Simulation summary

cubic Cu (Fm-3m), pair of substitutional iridium (replacing copper) and interstitial carbon atoms, 108-site supercell, pair separation 3.16 Å, 3 common host neighbors, C coordinated by 6 Cu by PBEsol on rescaled r2SCAN geometries (remark: not checked against measurements) => binding energy (positive if they attract) -0.099 eV
cubic Mo (Im-3m), pair of substitutional tungsten (replacing molybdenum) and interstitial oxygen atoms, 108-site supercell, pair separation 3.54 Å, 2 common host neighbors, O coordinated by 6 Mo by RPBE on rescaled r2SCAN geometries (remark: not checked against measurements) => binding energy (positive if they attract) -0.017 eV